DFT results

We ran r²SCAN with half a core hole on an O atom (neighbours Zn at 2.01 Å (which has 4 O), In at 2.11 Å (5 O), In at 2.17 Å (7 O), In at 2.30 Å (6 O); 2.51 Å from the defect) at an O vacancy (charge +2; the missing O was bonded to 2 In and 1 Zn; nearest metals Zn at 2.0 Å, In at 2.4 Å, In at 2.5 Å, In at 3.4 Å and In at 3.5 Å) in In-Ga-Zn oxide (amorphous, 5:1:3 metal atomic ratio) (broadening = 1 eV, energy calibrated to expt. ZnO peak) (remark: not checked against measurements; a learned potential made the glass) and found that its O K-edge XANES peak height (absolute cross section, peak 1 of 3) is 1.30 Mb, its O K-edge absorption cross section at the 2nd of 3 peaks is 0.88 Mb and its maximum cross-section of the 3rd of 3 peaks in the O K-edge absorption spectrum is 0.40 Mb.
When an O atom (neighbours Ga at 1.89 Å (which has 4 O), In at 2.10 Å (5 O), In at 2.11 Å (6 O)) in low-density non-crystalline InGaZnO4 (mass density 5.53 g/cm³) (quenched sample no. 2, free of defects, convolved with a 1 eV broadening function, energies calibrated on the observed peak of ZnO) is calculated with r²SCAN with a full core hole (remark: not checked against measurements; a learned potential made the glass), the O K-edge XANES peak height (absolute cross section, peak 1 of 3) is 0.94 Mb, the O K-edge absorption cross section at the 2nd of 3 peaks is 0.92 Mb and the maximum cross-section of the 3rd of 3 peaks in the O K-edge absorption spectrum is 0.72 Mb.